First-principles data

Q: What does ωB97M-V//ωB97X-D3(BJ) give for gaseous SiH2(iBu) (name: dihydrido(isobutyl)silicon)?
A: The Si 3p weight in the hole orbital created by vertical ionization is 74 %, the Si 3s weight in the hole orbital created by vertical ionization is 9 %, the H 1s weight in the hole orbital created by vertical ionization is 8 %, the C 2p weight in the hole orbital created by vertical ionization is 5 % and the root-mean-square radius of the orbital emptied on vertical ionisation is 1.7 Å.

Q: What does ωB97M-V//ωB97X-D3(BJ) give for gaseous Si(OEt) (name: ethoxosilicon)?
A: The Si 3p weight in the hole orbital created by vertical ionization is 91 %, the O 2p weight in the hole orbital created by vertical ionization is 4 % and the root-mean-square radius of the orbital emptied on vertical ionisation is 1.7 Å.

Task: estimate the ωB97M-V//ωB97X-D3(BJ) result for gaseous Si(vinyl)2 (name: divinylsilicon).
Answer: Si 3p weight in the hole orbital created by vertical ionization 50 %, Si 3s weight in the hole orbital created by vertical ionization 26 %, C 2p weight in the hole orbital created by vertical ionization 12 %, H 1s weight in the hole orbital created by vertical ionization 7 % and root-mean-square radius of the orbital emptied on vertical ionisation 1.7 Å

Q: What does ωB97M-V//ωB97X-D3(BJ) give for gaseous Hf(SiH3)(OMe)3 (name: trimethoxo(silyl)hafnium)?
A: The Si 3p weight in the hole orbital created by vertical ionization is 58 %, the Hf 5d weight in the hole orbital created by vertical ionization is 14 %, the H 1s weight in the hole orbital created by vertical ionization is 10 %, the Hf 6s weight in the hole orbital created by vertical ionization is 8 %, the weight of the vertical-ionisation hole orbital outside the span of the occupied free-atom shells is 6 % and the root-mean-square radius of the orbital emptied on vertical ionisation is 1.6 Å.

Task: estimate the ωB97M-V//ωB97X-D3(BJ) result for gaseous SiH2Cl (name: chlorosilyl radical).
Answer: Si 3p weight in the hole orbital created by vertical ionization 61 %, Cl 3p weight in the hole orbital created by vertical ionization 14 %, Si 3s weight in the hole orbital created by vertical ionization 12 %, H 1s weight in the hole orbital created by vertical ionization 8 %, weight of the vertical-ionisation hole orbital outside the span of the occupied free-atom shells 4 % and root-mean-square radius of the orbital emptied on vertical ionisation 1.7 Å

Q: What does ωB97M-V//ωB97X-D3(BJ) give for gaseous Hf(SiH3)Cl3 (name: trichloro(silyl)hafnium)?
A: The Si 3p weight in the hole orbital created by vertical ionization is 52 %, the Hf 5d weight in the hole orbital created by vertical ionization is 21 %, the H 1s weight in the hole orbital created by vertical ionization is 10 %, the Hf 6s weight in the hole orbital created by vertical ionization is 7 %, the weight of the vertical-ionisation hole orbital outside the span of the occupied free-atom shells is 6 % and the root-mean-square radius of the orbital emptied on vertical ionisation is 1.7 Å.

Task: estimate the ωB97M-V//ωB97X-D3(BJ) result for gaseous SiH2(NsBu2) (name: (di-sec-butylamido)dihydridosilicon).
Answer: Si 3p weight in the hole orbital created by vertical ionization 51 %, N 2p weight in the hole orbital created by vertical ionization 23 %, Si 3s weight in the hole orbital created by vertical ionization 11 %, H 1s weight in the hole orbital created by vertical ionization 9 %, C 2p weight in the hole orbital created by vertical ionization 4 % and root-mean-square radius of the orbital emptied on vertical ionisation 1.9 Å

Q: What does ωB97M-V//ωB97X-D3(BJ) give for gaseous Ti(SiH3)4 (name: tetrakis(silyl)titanium)?
A: The Si 3p weight in the hole orbital created by vertical ionization is 48 %, the Ti 3d weight in the hole orbital created by vertical ionization is 36 %, the H 1s weight in the hole orbital created by vertical ionization is 7 %, the Si 3s weight in the hole orbital created by vertical ionization is 5 %, the weight of the vertical-ionisation hole orbital outside the span of the occupied free-atom shells is 5 % and the root-mean-square radius of the orbital emptied on vertical ionisation is 2.2 Å.

Q: What does ωB97M-V//ωB97X-D3(BJ) give for gaseous Si(NEt2)(OMe)2 (name: (diethylamido)dimethoxosilicon)?
A: The Si 3p weight in the hole orbital created by vertical ionization is 34 %, the Si 3s weight in the hole orbital created by vertical ionization is 22 %, the N 2p weight in the hole orbital created by vertical ionization is 18 %, the O 2p weight in the hole orbital created by vertical ionization is 10 %, the C 2p weight in the hole orbital created by vertical ionization is 7 % and the weight of the vertical-ionisation hole orbital outside the span of the occupied free-atom shells is 4 %.

Q: What does ωB97M-V//ωB97X-D3(BJ) give for gaseous SiH2(NiPr2) (name: (diisopropylamido)dihydridosilicon)?
A: The Si 3p weight in the hole orbital created by vertical ionization is 50 %, the N 2p weight in the hole orbital created by vertical ionization is 22 %, the Si 3s weight in the hole orbital created by vertical ionization is 11 %, the H 1s weight in the hole orbital created by vertical ionization is 9 %, the C 2p weight in the hole orbital created by vertical ionization is 4 % and the root-mean-square radius of the orbital emptied on vertical ionisation is 1.9 Å.

Task: estimate the ωB97M-V//ωB97X-D3(BJ) result for gaseous SiH3SiH (name: silylsilylene).
Answer: Si 3p weight in the hole orbital created by vertical ionization 70 %, Si 3s weight in the hole orbital created by vertical ionization 17 %, H 1s weight in the hole orbital created by vertical ionization 8 %, weight of the vertical-ionisation hole orbital outside the span of the occupied free-atom shells 4 % and root-mean-square radius of the orbital emptied on vertical ionisation 1.9 Å

Q: What does ωB97M-V//ωB97X-D3(BJ) give for gaseous SiMe(NEt2) (name: (diethylamido)(methyl)silicon)?
A: The Si 3p weight in the hole orbital created by vertical ionization is 47 %, the Si 3s weight in the hole orbital created by vertical ionization is 28 %, the C 2p weight in the hole orbital created by vertical ionization is 14 %, the H 1s weight in the hole orbital created by vertical ionization is 4 % and the root-mean-square radius of the orbital emptied on vertical ionisation is 1.7 Å.

Task: estimate the ωB97M-V//ωB97X-D3(BJ) result for gaseous SiMe2(iPr) (name: isopropyldimethylsilicon).
Answer: Si 3p weight in the hole orbital created by vertical ionization 68 %, Si 3s weight in the hole orbital created by vertical ionization 10 %, C 2p weight in the hole orbital created by vertical ionization 10 %, H 1s weight in the hole orbital created by vertical ionization 8 % and root-mean-square radius of the orbital emptied on vertical ionisation 1.8 Å

Q: What does ωB97M-V//ωB97X-D3(BJ) give for gaseous SiH2(thf) (name: dihydrido(tetrahydrofuran)silicon)?
A: The Si 3p weight in the hole orbital created by vertical ionization is 63 %, the Si 3s weight in the hole orbital created by vertical ionization is 23 %, the H 1s weight in the hole orbital created by vertical ionization is 11 % and the root-mean-square radius of the orbital emptied on vertical ionisation is 1.6 Å.

Q: What does ωB97M-V//ωB97X-D3(BJ) give for gaseous ZnH(SiMe3) (name: hydrido(trimethylsilyl)zinc)?
A: The Si 3p weight in the hole orbital created by vertical ionization is 38 %, the H 1s weight in the hole orbital created by vertical ionization is 35 %, the C 2p weight in the hole orbital created by vertical ionization is 9 %, the Zn 4s weight in the hole orbital created by vertical ionization is 4 %, the Si 3s weight in the hole orbital created by vertical ionization is 4 % and the weight of the vertical-ionisation hole orbital outside the span of the occupied free-atom shells is 8 %.

Q: What does ωB97M-V//ωB97X-D3(BJ) give for gaseous SiHFBr (name: bromofluorosilyl radical)?
A: The Si 3p weight in the hole orbital created by vertical ionization is 44 %, the Si 3s weight in the hole orbital created by vertical ionization is 19 %, the Br 4p weight in the hole orbital created by vertical ionization is 18 %, the H 1s weight in the hole orbital created by vertical ionization is 8 %, the F 2p weight in the hole orbital created by vertical ionization is 6 % and the weight of the vertical-ionisation hole orbital outside the span of the occupied free-atom shells is 5 %.

Q: What does ωB97M-V//ωB97X-D3(BJ) give for gaseous Zr(SiH3)(OMe)3 (name: trimethoxo(silyl)zirconium)?
A: The Si 3p weight in the hole orbital created by vertical ionization is 57 %, the Zr 4d weight in the hole orbital created by vertical ionization is 17 %, the H 1s weight in the hole orbital created by vertical ionization is 10 %, the Zr 5s weight in the hole orbital created by vertical ionization is 7 %, the Si 3s weight in the hole orbital created by vertical ionization is 4 % and the weight of the vertical-ionisation hole orbital outside the span of the occupied free-atom shells is 5 %.

Q: What does ωB97M-V//ωB97X-D3(BJ) give for gaseous SiEt (name: ethylsilicon)?
A: The Si 3p weight in the hole orbital created by vertical ionization is 94 % and the root-mean-square radius of the orbital emptied on vertical ionisation is 1.7 Å.

Task: estimate the ωB97M-V//ωB97X-D3(BJ) result for gaseous Al(SiMe3)Cl2 (name: dichloro(trimethylsilyl)aluminium).
Answer: Si 3p weight in the hole orbital created by vertical ionization 32 %, Cl 3p weight in the hole orbital created by vertical ionization 22 %, C 2p weight in the hole orbital created by vertical ionization 12 %, Al 3s weight in the hole orbital created by vertical ionization 12 %, Al 3p weight in the hole orbital created by vertical ionization 8 % and H 1s weight in the hole orbital created by vertical ionization 7 %

Task: estimate the ωB97M-V//ωB97X-D3(BJ) result for gaseous In(SiH3) (name: (silyl)indium).
Answer: Si 3p weight in the hole orbital created by vertical ionization 32 %, In 5p weight in the hole orbital created by vertical ionization 30 %, In 5s weight in the hole orbital created by vertical ionization 20 %, H 1s weight in the hole orbital created by vertical ionization 7 %, Si 3s weight in the hole orbital created by vertical ionization 4 % and weight of the vertical-ionisation hole orbital outside the span of the occupied free-atom shells 6 %

Q: What does ωB97M-V//ωB97X-D3(BJ) give for gaseous SiMe(NH2) (name: amido(methyl)silicon)?
A: The Si 3p weight in the hole orbital created by vertical ionization is 45 %, the Si 3s weight in the hole orbital created by vertical ionization is 29 %, the C 2p weight in the hole orbital created by vertical ionization is 13 %, the H 1s weight in the hole orbital created by vertical ionization is 6 % and the root-mean-square radius of the orbital emptied on vertical ionisation is 1.7 Å.

Task: estimate the ωB97M-V//ωB97X-D3(BJ) result for gaseous Si(vinyl) (name: vinylsilicon).
Answer: Si 3p weight in the hole orbital created by vertical ionization 74 %, C 2p weight in the hole orbital created by vertical ionization 24 % and root-mean-square radius of the orbital emptied on vertical ionisation 2.0 Å

Q: What does ωB97M-V//ωB97X-D3(BJ) give for gaseous SiMeBr2 (name: dibromo(methyl)silicon)?
A: The Si 3p weight in the hole orbital created by vertical ionization is 41 %, the Br 4p weight in the hole orbital created by vertical ionization is 28 %, the Si 3s weight in the hole orbital created by vertical ionization is 18 %, the C 2p weight in the hole orbital created by vertical ionization is 5 %, the weight of the vertical-ionisation hole orbital outside the span of the occupied free-atom shells is 4 % and the root-mean-square radius of the orbital emptied on vertical ionisation is 1.9 Å.

Task: estimate the ωB97M-V//ωB97X-D3(BJ) result for gaseous SiEt3 (name: triethylsilicon).
Answer: Si 3p weight in the hole orbital created by vertical ionization 68 %, C 2p weight in the hole orbital created by vertical ionization 10 %, Si 3s weight in the hole orbital created by vertical ionization 10 %, H 1s weight in the hole orbital created by vertical ionization 8 % and root-mean-square radius of the orbital emptied on vertical ionisation 1.8 Å

Task: estimate the ωB97M-V//ωB97X-D3(BJ) result for gaseous AlMe2(SiMe3) (name: dimethyl(trimethylsilyl)aluminium).
Answer: Si 3p weight in the hole orbital created by vertical ionization 34 %, C 2p weight in the hole orbital created by vertical ionization 27 %, Al 3p weight in the hole orbital created by vertical ionization 17 %, H 1s weight in the hole orbital created by vertical ionization 9 % and root-mean-square radius of the orbital emptied on vertical ionisation 2.2 Å

Q: What does ωB97M-V//ωB97X-D3(BJ) give for gaseous Sc(SiMe3)Cl2 (name: dichloro(trimethylsilyl)scandium)?
A: The Si 3p weight in the hole orbital created by vertical ionization is 44 %, the Sc 3d weight in the hole orbital created by vertical ionization is 15 %, the Sc 4s weight in the hole orbital created by vertical ionization is 10 %, the C 2p weight in the hole orbital created by vertical ionization is 10 %, the H 1s weight in the hole orbital created by vertical ionization is 7 % and the weight of the vertical-ionisation hole orbital outside the span of the occupied free-atom shells is 8 %.